Se vacancy in CuInZrSe3 [Cmcm] (site 8f at 0 0.37 0.05, in the growth that favours it most) was studied in r2SCAN with HSE06 band edges (remark: further charges may be stable), where its formation energy with Fermi level at valence band top (charge +2) equals 0.80 eV, its formation energy with Fermi level at valence band top (charge +1) equals 1.35 eV and its formation energy with Fermi level at valence band top (charge 0) equals 1.73 eV. Within r2SCAN+rVV10 with HSE06 band edges, a vacancy on the Te sublattice in rhombohedral Bi6GeTe10 [No. 166] (crystallographic site 6c, frac. coords. [0, 0, 0.18]) (remark: further charges may be stable) is found to have a zero phonon line (electron capture at charge +2) of 0.52 eV, a relaxation energy (electron capture at charge +2) of 0.17 eV, a mean phonon energy (electron capture at charge +2) of 11 meV, a lower bound on the Huang Rhys factor (electron capture at charge +2) of 15.9, a classical barrier to nonradiative capture (electron capture at charge +2) of 0.18 eV and an emission peak if radiative (electron capture at charge +2) of 0.35 eV. Within r²SCAN, the (01-12) face of rhombohedral SrZr4(AsO4)6 [No. 148] (terminated by As over O, from the bulk band edges) is found to have an ionization potential of 7.62 eV. Within r²SCAN, the (103) surface of ZnBe3O4 [I-42m] (ending in half a plane of O over Be, from the bulk band edges) is found to have an ionization potential of 7.19 eV. Within HSE06, S vacancy in CdBeS2 [Pna21] (site 4a at 0.11 0.15 0.59) is found to have a transition level above valence band (+2/0) of 1.65 eV and a transition level below conduction band (+2/0) of 1.95 eV. Within r2SCAN with HSE06 band edges, Ho incorporated on the La sublattice in orthorhombic La2Zn2O5 [No. 62] (growth conditions most conducive to defect formation) is found to have a formation energy with Fermi level in mid gap of 0.49 eV. The (100) face of tetragonal Bi2CuO4 [No. 108] (terminated by a half layer of Cu over O) was studied in r²SCAN, where its moment within spheres of topmost atoms (Cu) equals 0.63 μB. The (010) face of monoclinic BaVS3 [No. 9] (terminated by S over Ba) was studied in r²SCAN, where its surface energy equals 0.36 J/m². Within r²SCAN, a disordered solid solution of In0.123Sc0.877N [No. 225] is found to have a mean nearest neighbour distances (Sc–N) of 2.25 Å and a mean nearest neighbour distances (In–N) of 2.31 Å. Within r2SCAN with HSE06 band edges, Ho vacancy in HoTaO4 [C2/c] (in the growth that favours it most) is found to have a formation energy with Fermi level at valence band top (charge +2) of 3.73 eV, a formation energy with Fermi level at valence band top (charge -1) of 7.78 eV, a formation energy with Fermi level at valence band top (charge -2) of 9.03 eV and a formation energy with Fermi level at valence band top (charge -3) of 10.40 eV. Within r²SCAN, N and Sr on each other's sites in SrN2 [I4/mmm] (charge: 0) (remark: ends as another defect, in which an exchanged atom lies far from the site that it was given) is found to have an energy to exchange two nearby atoms of 7.30 eV. Within r²SCAN, a neutral vacancy on the Ti sublattice in tetragonal TiMn2Pt [No. 123] (Ti-rich chemical potentials) is found to have a formation energy of 2.20 eV. A neutral O vacancy in Ca3MoO6 [P21/c] (site 4e at 0.17 0.18 0.45, O-rich) was studied in r²SCAN, where its formation energy equals 4.83 eV. Within r2SCAN+rVV10 with HSE06 band edges, a Se antisite on the As site in orthorhombic CsAsSe2 [No. 61] (growth conditions most conducive to defect formation) is found to have a formation energy with Fermi level at valence band top (charge +1) of 0.48 eV, a formation energy with Fermi level at valence band top (charge 0) of 0.75 eV and a formation energy with Fermi level at valence band top (charge -1) of 1.72 eV. The (10-1) face of monoclinic BiIn3S6 [No. 11] (terminated by S over S and In) was studied in r2SCAN+rVV10, where its surface energy equals 0.59 J/m². Within r2SCAN+rVV10 with HSE06 band edges, a Te antisite on the Zn site in rhombohedral ordered ZnTe0.5Se0.5 [No. 160] (3a site at (0, 0, 0)) is found to have a transition level above valence band (-1/-2) of 1.14 eV and a transition level below conduction band (-1/-2) of 0.41 eV. A defect pair of Al incorporated on the Si sublattice and Hf incorporated on the Si sublattice in β-Si3N4 [No. 176] was studied in r²SCAN (remark: some electrons of Al_Si–Hf_Si(-3) may be the host's own; some electrons of Hf_Si(-2) may be the host's own), where its binding energy (positive if they attract) (Al_Si(-1) + Hf_Si(-2) → Al_Si–Hf_Si(-3)) equals -0.83 eV. A vacancy on the O sublattice in cubic perovskite SrSiO3 was studied in r2SCAN with HSE06 band edges (remark: further charges may be stable), where its transition level above valence band (+2/+1) equals 3.33 eV, its transition level below conduction band (+2/+1) equals 1.39 eV, its transition level above valence band (+1/0) equals 3.58 eV and its transition level below conduction band (+1/0) equals 1.14 eV. Within DD-RSH-CAM, Ni incorporated on the Ag sublattice in orthorhombic Ag3PS4 [No. 31] (on the 4b lattice site at 0.22, 0.3, 0.45) is found to have a transition level above valence band (+1/0) of 2.03 eV and a transition level below conduction band (+1/0) of 0.64 eV. A defect pair of Si incorporated on the Hf sublattice and a vacancy on the Zr sublattice in monoclinic ordered Hf0.5Zr0.5O2 [No. 7] (ordered mixed crystal) was studied in HSE06 (remark: Si_Hf–v_Zr(-4) may not be converged; Si_Hf–v_Zr can rearrange into a lower defect; shallow levels aren't counted), where its lowest stable charge equals -4 e. Within r²SCAN, the (100) surface of EuIrSi3 [I4mm] (ending in EuIrSi3 over EuIrSi3) is found to have a moment within spheres of topmost atoms (Eu) of 6.78 μB. The (100) surface of Ta3Ge [P42/n] (ending in Ta over Ge and Ta) was studied in r²SCAN, where its tensile surface stress averaged over directions equals 1.5 N/m. monoclinic TaOI2 [No. 12] was studied in r2SCAN+rVV10, where its layer electron affinity equals 4.05 eV, its layer thickness between outermost nuclei equals 4.63 Å, its layer spacing in the crystal equals 7.45 Å and its shortest contact between layers equals 4.01 Å. Within r2SCAN with HSE06 band edges, In on Cd's site in BeCdGe2P4 [I-4] (in the growth that favours it most) (remark: further charges may be stable) is found to have a formation energy with Fermi level in mid gap of 0.04 eV.